First-principles data

- Rb3Zn2VF9 [P-3m1]: r2SCAN+U electron occupation of the 2p subshell per fluorine atom 5.8, occupied F 2p band center relative to the valence band maximum -5.73 eV